Computed values

formula	case	theory	remark	+2/+1 trap level above the valence band edge of 4H-SiC [eV]	E_C − ε(+2/+1) of 4H-SiC [eV]	+2/+1 trap level above the valence band edge of amorphous SiO2 [eV]	(+2/+1) charge transition level below the CBM of amorphous SiO2 [eV]
O vacancy near the SiO2 interface on the polar faces of 4H-SiC (model 3)	0.8 Å into a-SiO2 from interface 1, SiO2/4H-SiC(0001) (Si face), 2 Si neighbors	DFT-HSE06	one site in one model; a metastable level; this method missed its lab check	0.64	2.49	3.19	4.28